Crystal & Case & Functional & Remark & ¹⁷O C_Q [MHz] & EFG tensor asymmetry \\
\hline
amorphous InGaZnO4 & O atom (bonded to 3 In and 1 Zn; 3.44 Å from the defect) at an O vacancy holding one H (charge -1; as H on metal; the missing O was bonded to 1 In, 2 Ga and 1 Zn; nearest metals Ga at 1.8 Å, Ga at 2.1 Å, In at 2.3 Å, Zn at 2.4 Å and In at 3.7 Å) & r2SCAN meta-GGA & such values missed their lab check; a learned potential made the glass; metals trap two of the electrons, and in HSE06 such forms are almost never as stable as charge +1 & 2.92 & 0.27 \\